According to LAK on r²SCAN geometries, an O atom (bonded to 4 Zn; 2.48 Å from the defect) at an O vacancy holding two H (charge +2; as one H on metal and a hydroxyl; the missing O was bonded to 1 In, 1 Ga and 2 Zn; nearest metals Ga at 1.7 Å, Zn at 2.1 Å, Zn at 2.3 Å, In at 2.8 Å and Ga at 3.5 Å) in amorphous oxide with a metal composition of In:Ga:Zn = 1:3:2 (remark: such values missed their lab check; a learned potential made the glass) has a quadrupole coupling C_Q of ¹⁷O of 2.91 MHz. At the optB88-vdW//r²SCAN+rVV10 level, the reaction O-H* + Hf(NEtMe)4 → O-Hf(NEtMe)3* + HNEtMe (Hf(NEtMe)4 = tetrakis(ethylmethylamido)hafnium) at a full inhibitor layer of butylphosphonic acid (bound by BuPO3H2 + OH* → PC4H10O3* + H2O; 3.3 per nm²), less one molecule per cell, on amorphous HfO$_2$ surface bearing 6.7 OH groups per nm² (1.19 nm² supercell) (remark: not checked against measurements; one patch of a glass that a learned potential made) shows a transition-state energy (relative to the separated reactants) of -1.37 eV, an activation barrier (from the adsorbed state) of 0.34 eV, a shift of the transition-state energy by the inhibitor (inhibited less uninhibited surface, each at its best site) of 0.81 eV, a reaction energy (from the separated reactants to the adsorbed products) of -1.43 eV and a reaction energy (from the separated reactants to the separated products) of -1.68 eV. According to PBEsol, La on Zn's site in ZnInGaO4 [R3m] (ordered model, charge +1) (remark: its small supercell probably lowers the symmetry) has an on-site force constant of La (softest direction) of 13.7 eV/Å², an on-site force constant of La (intermediate direction) of 13.7 eV/Å² and an on-site force constant of La (stiffest direction) of 21.1 eV/Å². According to ωB97M-V//ωB97X-D3(BJ), the gas-phase dissociation SnS2⁺ → SnS⁺ + S (remark: not checked against measurements) has a dissociation energy at 0 K of 1.79 eV. According to PBEsol ΔSCF on r²SCAN geometries, a vacancy–F defect pair (V$_\text{Zr}$–F$_\text{O}$) in ordered Hf$_{0.5}$Zr$_{0.5}$O$_2$ [Pc] (polar orthorhombic phase, Hf and Zr in alternate (001) planes, charge -3, on the O site with 2 Zr at 2.04 to 2.16 Å and 1 Hf at 2.13 Å, atom: O with 2 Hf at 2.06 to 2.08 Å and 1 Zr at 2.12 Å, 2.3 Å from the defect) (remark: such values missed their lab check) has a core-level O 1s binding-energy shift (relative to the same site in the perfect crystal) of -1.19 eV and a core-level O 1s binding-energy shift (relative to the mean over O's sites in the perfect crystal) of -0.96 eV. According to PBE0-D3(BJ), the gas-phase reaction InCl2(OMe) → InHCl2 + HCHO has a magnitude of the transition state's imaginary frequency of 624 cm-1, a C-H distance in the transition state (breaking bond) of 1.686 Å, a In-O distance in the transition state (breaking bond) of 2.206 Å and a In-H distance in the transition state (forming bond) of 1.839 Å. At the r2SCAN level, oxygen vacancy (V_O) in the vicinity of the Al$_2$O$_3$/Al$_{0.25}$Ga$_{0.75}$N(0001) interface (Al$_2$O$_3$/Al$_{0.25}$Ga$_{0.75}$N interface #2 (N-polar, (000$\bar{1}$)), 1.1 Å on the amorphous Al$_2$O$_3$ side) (remark: one site in one model; shallow levels aren't counted; a nearby site is lower; a lower state of another sort isn't counted; the defect moves or rebonds away from this site; a lower structure may be missing) shows a stable charge with the Fermi level at the VBM of Al0.25Ga0.75N of 2 e and a stable charge with the Fermi level at the CBM of Al0.25Ga0.75N of 0.00 e. At the HSE06 level, interstitial Au in zinc-blende SiGe [F-43m] (an ordered alloy, in the lowest form on its migration path) (remark: a rival form or path lies close; not checked against measurements) shows a relaxation volume (charge +1, Fermi level at the valence band top) of 20.3 Å³ and a relaxation volume (charge +1, Fermi level at the conduction band bottom) of 17.5 Å³. At the BEEF-vdW on rescaled rev-vdW-DF2 geometries level, Al/Sc-terminated Al$_3$Sc(111) with one outermost Al atom replaced by Pd (remark: the same calculation in rev-vdW-DF2 missed its lab check on pure metals) shows a substitution energy (Pd taken from solid Pd, Al returned to solid Al) of -0.63 eV and a segregation energy (from the like site 4.9 Å deep, negative if this site is favored) of 0.21 eV. According to r²SCAN+rVV10, the band of the rock of CH3 bonded to C (mixed with the rock of CH3 bonded to N; the highest in wavenumber of 3 such; 3 modes per cell) at the reacting site after the step N-H* + Hf(NEtMe)4 → N-Hf(NEtMe)3* + HNEtMe on AlN(10$\bar{1}$0) with NH$_2$ and H coadsorbed one per site on all first-layer Al and N atoms respectively (cell area 0.9 nm²) (remark: noisy force constants; the product may have lower forms) has a harmonic wavenumber of the band's lowest mode of 1059 cm-1 and a harmonic wavenumber of the band's highest mode of 1101 cm-1. At the a collision-limit estimate on PBE0-D3(BJ) level, the gas-phase reaction HfCl → Hf + Cl (remark: not checked against measurements; spin-orbit coupling is treated only roughly) shows a log10 of an upper bound on the high-pressure rate constant in s⁻¹ (200 °C) of -36.8, a log10 of an upper bound on the high-pressure rate constant in s⁻¹ (300 °C) of -27.8 and a log10 of an upper bound on the high-pressure rate constant in s⁻¹ (400 °C) of -21.5. At the HSE06 level, an O vacancy near the interface of amorphous Al2O3 on β-Ga2O3(-201) (1.9 Å into the amorphous Al2O3 from interface 2, at a site bonded to 3 Al) (remark: one site in one model; a metastable level; this method missed its lab check; includes rebonding) shows a vertical level above valence band of β-Ga2O3 (charge 0 to +1) of 2.15 eV, a relaxation energy after the vertical transition (charge 0 to +1) of 1.82 eV and a mass-weighted displacement ΔQ between the charge states (+1/0) of 8.6 amu^½ Å.